HF-modified (5.5 nm⁻²) reconstructed a-SiO2 surface with free OH, recoil ejection of SiF2(OH) from the surface, kick along the outward normal to the group SiF2(OH) as a whole, which has 1 Si-O bond to the surface and whose Si lies 1.40 Å below the highest atom, 1.45 nm² cell at 0 K | r2SCAN (remark: a learned potential made the glass) | length of its Si-O bond to the surface (before the kick): 1.61 Å | Si-O bond length within the group (before the kick): 1.60 Å | mean Si-F bond length within the group (before the kick): 1.58 Å | O-H bond length within the group (before the kick): 1.03 Å | total Bader charge of the group (before the kick): 0.78 e | Bader charge of the kicked Si (before the kick): 3.25 e